As1 Br6 Li2 Rb1 (space group R-3, no. 148), on the lattice of RbLi2SbBr6 by DFT-PBEsol → calculated lowest direct band-gap energy E_dir 3.161 eV
MAX-phase Ta2GaC, +2.4% uniaxial strain along [1-100], other dimensions held by DFT-HSE06 → near-Fermi-level density of states (DOS, window half-width ≈ 0.2 eV) 0.325 states/eV per atom, E_strained − E_unstrained 9.399 meV per atom, σ_uniaxial (tensile > 0) 8.186 GPa
HfZrTa2Ge2 (space group I4mm), +1% uniaxial strain along [110] by mBEEF → near-Fermi-level density of states (DOS, window half-width ≈ 0.2 eV) 0.447 states/eV per atom, E_strained − E_unstrained 1.639 meV per atom, σ_uniaxial (tensile > 0) 3.050 GPa
Al1 As2 Ga4 Sb3 (space group Imm2, no. 44) by HSEsol → calculated lowest direct band-gap energy E_dir 0.928 eV
AuCu2 (space group Immm) by DFT-r2SCAN (remark: doubtful: two programs disagree under PBEsol) → density ρ 13.21 g/cm³, cell parameter along the c axis 8.325 Å
Ca1 F6 Te1 (space group Fm-3m, no. 225) by DFT-r2SCAN → E_form -2.91 eV/atom
Al2 As1 In2 P3 (space group R3m, no. 160), +3% biaxial strain in the (0001) plane by DFT-HSE06 → cell length a 4.174 Å, cell parameter along the c axis 39.27 Å, density ρ 3.797 g/cm³, avg. NN distance rNN 2.460 Å, smallest first-neighbour distance of indium 2.556 Å, longest In–neighbour distance in the first coordination sphere 2.629 Å
zirconium titanium germanide (ZrTiGe) (space group I4/mmm, no. 139) by DFT-HSE06 → calculated Eg 0.00 eV
As1 Ga3 N3 Sb1 (space group P3m1, no. 156), on the lattice of Ga3AlN3As by DFT-HSE06 → near-Fermi-level density of states (DOS, window half-width ≈ 0.2 eV) 0.068 states/eV per atom
magnesium vanadium fluoride (MgV2F6) (space group C2/m, no. 12) by DFT-r2SCAN (remark: not the ground state) → magnetic moment 0.67 μ_B/atom
As2 Mg2 O8 Sr1 (space group R-3, no. 148) by DFT-r2SCAN (remark: doubtful: two programs disagree under PBEsol) → mean distance d_avg of the 4 nearest atoms from the As site 1.694 Å
lanthanum indium germanide (La2In3Ge) (space group Pmm2, no. 25) by DFT-r2SCAN → density ρ 6.884 g/cm³, avg. NN distance rNN 2.904 Å, cell length a 4.448 Å, unit-cell parameter b 4.682 Å, cell parameter along the c axis 8.048 Å, mean distance d_avg of the 3 nearest atoms from the In site 2.704 Å
yttrium nickel antimonide (YNiSb) (space group P63/mmc, no. 194) by TPSS → E_form -0.83 eV/atom
niobium tungsten silicide (NbW2Si6) (space group C222, no. 21) by DFT-PBEsol → lowest optical phonon frequency at Γ (imaginary shown as negative) 148.8 cm^-1, electron-phonon mass enhancement parameter λ 0.257, electronic mean free path ℓ at 300 K 8.841 nm
chalcopyrite MgSiN2 by G0W0+BSE → n(589 nm) with excitonic effects 2.140
ordered HgS0.6Te0.4 (space group I-4m2, no. 119) by DFT (LDA) → E_form -0.20 eV/atom